Simulation summary

Q: What does PBEsol give for CdZn3O4 [P-43m] (remark: doubtful: the gap is so narrow that the bands may be inverted)?
A: The hole effective mass (harmonic mean over directions) is 0.163 m0.

Q: What does PBEsol give for CsRbBa2I6 [P4/mmm] (at 2 GPa) (remark: doubtful)?
A: The hole effective mass (harmonic mean over directions) is 1.318 m0.

Task: estimate the PBE result for ScGaInAlO6 [Cm] (uniaxial [010] strain of -0.8%) (remark: doubtful).
Answer: hole effective mass (harmonic mean over directions) 4.998 m0

Q: What does PBE give for ScSi2NbO8 [I-4m2] (+3.6% (001) biaxial strain, out-of-plane dimension fixed)?
A: The hole effective mass (harmonic mean over directions) is 2.357 m0, the ΔE vs. the undeformed cell is 32.14 meV atom⁻¹ and the average in-plane stress (tensile positive) is 12.13 GPa.

Task: estimate the optB88-vdW result for silicon(IV) oxide [Pccn] (+3% (100) biaxial strain, out-of-plane dimension fixed).
Answer: hole effective mass (harmonic mean over directions) 2.598 m0, ΔE vs. the undeformed cell 18.46 meV atom⁻¹ and average in-plane stress (tensile positive) 6.942 GPa

Q: What does PBE give for La3Ti2N3O4 [I-4m2] (-1% uniaxial strain along [001])?
A: The hole effective mass (harmonic mean over directions) is 0.553 m0.

Task: estimate the PBE result for hexagonal diamond elemental silicon [P63/mmc] (biaxially strained by -1% in the (10-10) plane) (remark: doubtful: the gap is so narrow that the bands may be inverted).
Answer: hole effective mass (harmonic mean over directions) 0.265 m0
In experiments on unstrained Si (Fd-3m), the hole mass is 0.49 m_e (300 K).

Task: estimate the PBEsol result for GeSi11 [Cm] (+3.6% (001) biaxial strain, out-of-plane dimension fixed).
Answer: hole effective mass (harmonic mean over directions) 0.185 m0

Task: estimate the PBE result for SnGe2N4 [Pm] (uniaxial [100] strain of -0.75%) (remark: doubtful).
Answer: hole effective mass (harmonic mean over directions) 2.079 m0

Q: What does WC give for T2-phase sodium metaniobate (remark: doubtful)?
A: The hole effective mass (harmonic mean over directions) is 1.650 m0.

Task: estimate the PBEsol result for Hg2B2O5 [P-1] (on the lattice of Cd2B2O5).
Answer: hole effective mass (harmonic mean over directions) 3.164 m0

Task: estimate the LAK result for Sn2ZrHfO6 [Pmm2] (on the lattice of Ge2ZrHfO6) (remark: doubtful).
Answer: hole effective mass (harmonic mean over directions) 0.541 m0

Task: estimate the rSCAN result for La2ScAlO6 [I4/m].
Answer: hole effective mass (harmonic mean over directions) 0.990 m0

Q: What does PBE+D3(BJ) give for Sn2HfS6 [P-3m1] (biaxially strained by -2% in the (0001) plane)?
A: The hole effective mass (harmonic mean over directions) is 0.382 m0, the ΔE vs. the undeformed cell is 9.355 meV atom⁻¹ and the average in-plane stress (tensile positive) is -3.423 GPa.

Q: What does rev-vdW-DF2 give for WMoS2Se2 [Pm]?
A: The hole effective mass (harmonic mean over directions) is 0.836 m0.

Q: What does PBEsol give for Rb2KNbO8 [I-42m] (remark: doubtful)?
A: The hole effective mass (harmonic mean over directions) is 3.841 m0.

Task: estimate the PBE result for Au2AsPO8 [C2] (remark: doubtful).
Answer: hole effective mass (harmonic mean over directions) 2.546 m0

Task: estimate the PBEsol result for Ca2ZnN2 [I4/mmm] (+2.4% biaxial strain in the (001) plane, other dimensions held).
Answer: hole effective mass (harmonic mean over directions) 0.776 m0, ΔE vs. the undeformed cell 9.723 meV atom⁻¹ and average in-plane stress (tensile positive) 4.027 GPa

Task: estimate the LDA result for NaLaHf2O6 [I-42m].
Answer: hole effective mass (harmonic mean over directions) 1.148 m0

Task: estimate the PBEsol result for Ba2ZrPbO6 [P4/mmm] (biaxially strained by -0.5% in the (110) plane) (remark: doubtful).
Answer: hole effective mass (harmonic mean over directions) 1.191 m0

Q: What does PBEsol give for YAlN2 [R-3m]?
A: The hole effective mass (harmonic mean over directions) is 0.450 m0, the G_Hill is 100.3 GPa, the Young's modulus E in the Hill approximation is 257.6 GPa, the elastic tensor component C11 is 349.9 GPa and the elastic tensor component C12 is 139.0 GPa.

Q: What does optB88-vdW give for Hf2TiS6 [P-3m1] (biaxially strained by +1.6% in the (0001) plane)?
A: The hole effective mass (harmonic mean over directions) is 0.621 m0.

Task: estimate the LDA result for Sc3InN4 [C2/m] (-3% (001) biaxial strain, out-of-plane dimension fixed).
Answer: hole effective mass (harmonic mean over directions) 0.611 m0

Task: estimate the PBEsol result for CsCu2Cl3 [Cmcm] (biaxially strained by +0.8% in the (001) plane).
Answer: hole effective mass (harmonic mean over directions) 3.133 m0, ΔE vs. the undeformed cell -0.029 meV atom⁻¹ and average in-plane stress (tensile positive) 0.126 GPa